Simulation summary

Formula	Space group	Case	Theory	Remark	Result
NbWMoC3	Cm, No. 8	-	r2SCAN+SOC	-	density of states within about 0.2 eV of the Fermi energy 0.459 states/eV per atom
Cu3Sn	I4/mmm	-	r2SCAN+SOC	-	density of states within about 0.2 eV of the Fermi energy 0.222 states/eV per atom; mean Fermi velocity ⟨vF⟩ 10.26 10⁵ m/s
AlZn	Cm, No. 8	on the lattice of AlCu	GGA-PBEsol	-	density of states within about 0.2 eV of the Fermi energy 0.331 states/eV per atom; unscreened plasma energy averaged over polarisation directions 11.13 eV; direction-averaged ρλ 5.478 10⁻¹⁶ Ω m²
YCo2Zn	R3m	-	PBEsol+SOC	-	density of states within about 0.2 eV of the Fermi energy 1.031 states/eV per atom; largest on-site spin moment 1.212 μB; maximum absolute m_orb over all atomic sites 0.064 μB
AgCuAl2	Cmme, No. 67	on the lattice of IrCuAl2	MS1	-	density of states within about 0.2 eV of the Fermi energy 0.308 states/eV per atom
Ti2InN	R3m	-	r²SCAN	-	density of states within about 0.2 eV of the Fermi energy 0.554 states/eV per atom; mean Fermi velocity ⟨vF⟩ 2.866 10⁵ m/s; unscreened plasma energy averaged over polarisation directions 3.380 eV; basal-plane Drude plasma energy ħω_p 3.736 eV; bare c-axis plasma frequency ωp,c 2.523 eV; direction-averaged ρλ 16.19 10⁻¹⁶ Ω m²
MgY2S3	P-3m1, No. 164	-	SCAN	-	density of states within about 0.2 eV of the Fermi energy 0.280 states/eV per atom
PbMn2O6	P-31m	-	LDA	not the ground state	density of states within about 0.2 eV of the Fermi energy 0.380 states/eV per atom; near-EF spin polarization 69.47 %; largest on-site spin moment 2.266 μB